{"compound": "Hf3Ti3GeSi2", "space_group": "P31m", "method": "optB88-vdW", "mean density of states in a window of roughly ±0.4 eV centred on EF [states/eV per atom]": 0.716}